Computed values

Crystal  Space group  Theory  Remark  Formation energy [eV per atom]
Pd2GeSi  Pmn2_1, no. 31  revPBE  doubtful: it includes the strain energy of another functional's geometry  -0.44
Ga5AlAs6  C222, no. 21  PET-OMat-S (machine-learned potential)  -  -0.36